DFT results

low-density a-InGaZnO4 model with ρ = 4.75 g·cm⁻³, In atom (bonded to 5 O; 3.49 Å from the defect) at an O vacancy holding one H (charge -1; as H on metal; the missing O was bonded to 2 In and 1 Ga; nearest metals Ga at 1.7 Å, In at 2.6 Å, Ga at 3.2 Å, Zn at 3.3 Å and In at 3.5 Å) | DFT-r2SCAN (remark: not checked against measurements; a learned potential made the glass; it may ionize in a larger cell; metals trap two of the electrons, and in HSE06 such forms are almost never as stable as charge +1; without the cell's charged background, about 0.2 eV higher per unit of positive charge; with the core hole its sign may differ) | ΔE_B(In 1s, initial state) with respect to the pristine-film In average: 0.16 eV | In 1s BE shift (initial state only, same atom, defective minus pristine): 0.12 eV